First-principles data

Task: estimate the DD-r²SCAN result for C_i in baddeleyite-type HfO2 (total magnetic moment 0 μB for q = +4 and 1 μB for q = +3, metastable configuration at q = +3) (remark: one charge is never the lowest (negative U); the host also self-traps holes; such values missed their lab check).
Answer: emission FWHM at 0 K for hole capture in charge state +3 0.55 eV

Q: What does HISS give for Os_Si in quartz (SiO2) (P3_221) (spin magnetic moments of 1 and 0 μB in charge states +1 and 0, respectively) (remark: the spin is unsure; such values missed their lab check)?
A: The full width at half maximum of the emission band at 0 K for electron capture at charge +1 is 0.57 eV and the emission FWHM at 0 K for hole capture in charge state 0 is 0.59 eV.

Q: What does r²SCAN give for Au_Si in Si (spin magnetic moments of 1 and 0 μB in charge states 0 and -1, respectively) (remark: the spin is unsure; such values missed their lab check)?
A: The full width at half maximum of the emission band at 0 K for electron capture at charge 0 is 0.10 eV.

Q: What does DD-r²SCAN give for C_i in 4H-SiC (P6_3mc) (total magnetic moment 2 μB for q = 0 and 1 μB for q = -1, metastable configuration at q = -1) (remark: the spin is unsure; such values missed their lab check)?
A: The emission FWHM at 0 K for hole capture in charge state -1 is 0.43 eV.

Task: estimate the r²SCAN result for Ge on N's site in wurtzite GaN (P63mc) (net spin 1 μB at charge 0 and 0 μB at charge -1) (remark: such values missed their lab check).
Answer: full width at half maximum of the emission band at 0 K for electron capture at charge 0 0.37 eV and emission FWHM at 0 K for hole capture in charge state -1 0.35 eV

Q: What does r²SCAN give for Ti_Si in β-Si3N4 (spin magnetic moments of 1 and 2 μB in charge states -1 and -2, respectively) (remark: such values missed their lab check)?
A: The emission FWHM at 0 K for hole capture in charge state -2 is 0.51 eV.

Task: estimate the HISS result for Li_Ga in β-Ga2O3 (C2/m) (Ga site with O coordination number 4 and average bond distance 1.84 Å, supercell moment 1 μB for charge -1, 0 μB for charge -2, metastable atomic arrangement for charge -2) (remark: the host also self-traps holes; such values missed their lab check).
Answer: emission FWHM at 0 K for hole capture in charge state -2 0.60 eV

Task: estimate the r²SCAN result for Rh on Zr's site in monoclinic ZrO2 (P21/c) (net spin 1 μB at charge 0 and 0 μB at charge -1) (remark: such values missed their lab check).
Answer: full width at half maximum of the emission band at 0 K for electron capture at charge 0 0.52 eV